1. YF3(010), reaction Y* + 3 F* + 2 CO(g) → Y vacancy + YF3(CO)2(g) at a top Y atom (originally bonded to 8 F), 1.66 nm² cell: rev-vdW-DF2//r²SCAN+rVV10 (remark: not checked against measurements) overall reaction energy per atom removed 4.64 eV
2. β-phase PbF2(111), reaction Pb* + 2 F* + SiI4(g) → Pb vacancy + PbFI(g) + SiFI3(g) at a top Pb atom (originally bonded to 7 F), lateral cell area of 1.35 nm²: RPBE//r²SCAN+rVV10 (remark: r2SCAN+rVV10 missed its lab check on which materials etch; may include a rearrangement of the surface; the vacancy's form may be peculiar to r2SCAN+rVV10) overall reaction energy per atom removed 1.84 eV
3. SrF2(111), reaction Sr* + 2 F* + HBr(g) → Sr vacancy + SrFBr(g) + HF(g) at a top Sr atom (originally bonded to 7 F), lateral cell area of 1.29 nm²: rev-vdW-DF2//r²SCAN+rVV10 (remark: r2SCAN+rVV10 missed its lab check on which materials etch) overall reaction energy per atom removed 5.88 eV
4. LiF(100), reaction Li* + F* + PEt3(g) → Li vacancy + LiF(PEt3)(g) at a top Li atom (originally bonded to 5 F), lateral cell area of 1.18 nm²: rev-vdW-DF2//r²SCAN+rVV10 (remark: not checked against measurements) overall reaction energy per atom removed 3.05 eV